Calculated properties

Formula & Symmetry & System & Method & Remark & Surface energy [J/m²] & measured \\
\hline
C54-titanium disilicide & - & (001) surface, 10.6 Å film & DFT-PBE & doubtful: it includes the strain energy of another functional's geometry & 1.9 & - \\
AsGaIn2Sb2 & No. 156 & (11-20) surface, 4.5 Å film & PET-MAD-S 1.6 (machine-learned potential) & - & 0.4 & - \\
YB2C2 & P4/mbm & (101) surface, 10.2 Å film & PET-OMat-S (machine-learned potential) & - & 1.8 & - \\
Co2NbSb2Sc & No. 160 & (11-20) surface, 8.3 Å film & rSCAN & doubtful: it includes the strain energy of another functional's geometry & 1.8 & - \\
tungsten digermanide & No. 139 & (110) surface, 4.7 Å film & PET-OMAD-S (machine-learned potential) & - & 1.7 & - \\
FeB-type YNi & Pnma & (010) surface, 8.2 Å film & SevenNet-0 (machine-learned potential) & - & 1.1 & - \\
zinc-blende ZnS & No. 216 & (110) surface, 7.6 Å film & PBE+D3(BJ) & doubtful: it includes the strain energy of another functional's geometry & 0.8 & - \\
AgAl & I41/amd & (001) surface, 10.5 Å film & EAM (force field) & - & 1.0 & - \\
rock-salt hafnium carbide & - & (001) surface, 11.5 Å film & SCAN & doubtful: it includes the strain energy of another functional's geometry & 1.9 & HfC (phase not stated): mean surface energy 1.825 J/m² (1773 K, multiphase equilibrium) \\
AlB2P3 & No. 36 & (110) surface, 10.3 Å film & DFT-PBE & - & 1.1 & - \\
titanium dioxide & No. 152 & (10-11) surface, 3.9 Å film & DFT-PBE & - & 0.5 & TiO2 (rutile, P42/mnm): mean surface energy 2.2 J/m² (surface enthalpy) \\
orthorhombic palladium monosilicide & - & (010) surface, 10.4 Å film & DFT-PBEsol & - & 1.6 & - \\
CaCdPb & No. 189 & (10-10) surface, 20.0 Å film & DFT-PBE & doubtful: it includes the strain energy of another functional's geometry & 0.7 & - \\
CaNiP2Zn & No. 119 & (100) surface, 7.7 Å film & DFT (r2SCAN) & - & 0.9 & - \\
InGaAlP3 & Cm & (010) surface, 8.0 Å film & PET-MAD-S 1.6 (machine-learned potential) & - & 0.8 & - \\
lead metagermanate & No. 12 & (001) surface, 20.1 Å film & DFT-PBEsol & - & 0.4 & - \\
hcp aluminum & - & (11-20) surface, 5.7 Å film & EAM (force field) & - & 0.8 & Al (phase not stated): mean surface energy 1.08 J/m² (at melting point) \\
diniobium carbide & No. 62 & (100) surface, 16.3 Å film & DFT (r2SCAN) & - & 3.3 & - \\
HfN3NbTi & No. 44 & (010) surface, 4.4 Å film & DFT-PBE & doubtful: it includes the strain energy of another functional's geometry & 1.2 & - \\
FeSi-type osmium monosilicide & No. 198 & (001) surface, 9.6 Å film & PW91 & doubtful: it includes the strain energy of another functional's geometry & 2.6 & - \\
alpha-quartz germanium dioxide & - & (0001) surface, 9.5 Å film & MACE-MPA-0+D3(BJ) (machine-learned potential) & - & 0.8 & - \\
fcc titanium & - & (111) surface, 19.0 Å film & DFT-PBEsol & doubtful: it includes the strain energy of another functional's geometry & 2.0 & Ti (P63/mmc): mean surface energy 1.7 J/m² \\
Hg2Na & No. 191 & (10-10) surface, 13.4 Å film & r2SCAN+D4+SOC & doubtful: it includes the strain energy of another functional's geometry & 0.7 & - \\
AuPd & No. 166 & (11-20) surface, 4.3 Å film & EAM (force field) & - & 1.5 & - \\
HfN2Nb & No. 164 & (11-20) surface, 4.5 Å film & DFT-PBE & doubtful: it includes the strain energy of another functional's geometry & 2.6 & - \\
orthorhombic calcium fluoride & - & (010) surface, 5.3 Å film & DFT (LDA) & doubtful: it includes the strain energy of another functional's geometry & 1.0 & CaF2 (phase not stated): surface energy 0.45 J/m² (78 K) \\
PbSe2Sn & No. 129 & (100) surface, 6.5 Å film & DFT-PBEsol & - & 0.5 & - \\
L10 FeNi & - & (110) surface, 14.0 Å film & MACE-MPA-0 (machine-learned potential) & - & 2.6 & - \\
AlN2Sc & No. 123 & (110) surface, 6.4 Å film & PET-OMat-S (machine-learned potential) & - & 1.0 & - \\
strontium hexaboride & No. 221 & (110) surface, 14.7 Å film & DFT (LDA) & doubtful: it includes the strain energy of another functional's geometry & 3.2 & - \\
kotulskite (palladium monotelluride) & - & (11-20) surface, 8.4 Å film & MACE-MPA-0 (machine-learned potential) & - & 0.4 & - \\
L10 AuCu & - & (110) surface, 16.0 Å film & DFT-PBEsol & - & 1.4 & - \\